Within rev-vdW-DF2, the reaction SiFN(CH3)2* → N(CH3)2* + SiF* on Si-terminated CoSi2(111) (remark: not checked against measurements) is found to have a reaction energy (each species adsorbed separately) of 0.08 eV.

gaseous SbBr2(NH2)⁻ (doublet, anion of: amidodibromoantimony) was studied in ωB97X-D3(BJ), where its zero-point energy equals 0.730 eV, its lowest harmonic wavenumber equals 45 cm-1 and its highest harmonic wavenumber equals 3666 cm-1.

The reaction Hf(NEtMe)4 → HfC12H32N4(H)* (in which the surface's O-H bond parts, with what it took from the surface in brackets; Hf(NEtMe)4 = tetrakis(ethylmethylamido)hafnium) at a full inhibitor layer of butylphosphonic acid (bound by BuPO3H2 + OH* → PC4H10O3* + H2O; 3.3 per nm²) on a-HfO2 (6.7 OH/nm²) (1.19 nm² cell, gas at 10 Pa) was studied in transition-state theory on r2SCAN+rVV10 (remark: not checked against measurements; an unconfirmed saddle; one patch of a glass that a learned potential made; the product can fall back, so it assumes a further step that takes 1 s; with estimated vibrations), where its log10 of the net rate per site in s⁻¹, ignoring competing reactions (150 °C) equals -19.9, its log10 of the net rate per site in s⁻¹, ignoring competing reactions (250 °C) equals -20.0 and its log10 of the net rate per site in s⁻¹, ignoring competing reactions (350 °C) equals -20.1.

Within RPBE//rev-vdW-DF2, the reaction Mo(C6H6)2* + O* → Mo(C6H6)* + cyclo[CH(O)CHCHCHCHCH]* on Mo(110) precovered with 9.1 O per nm² (1.75 nm² cell) (remark: the barrier may be far too high, as the path may not begin at the reactant's lowest pose; a lower path, on which other bonds change too, may exist; DFT didn't follow the whole path) is found to have an activation barrier from the separately adsorbed reactants of 1.68 eV.